DFT results

gallium nitride, iron-boron pair (FeGa–BGa), charge 0, spin 5/2, about C1 symmetry, nucleus: Ga with 4 N at 1.95 to 1.96 Å, 3.21 Å from the atom with the most spin; HSE06 (remark: the isotropic part lacks core polarization); ⁶⁹Ga A-tensor eigenvalue of least magnitude: 4.76 MHz; intermediate-magnitude principal value of the ⁶⁹Ga hyperfine tensor: 5.45 MHz; principal value of A(⁶⁹Ga) with the greatest magnitude: 7.97 MHz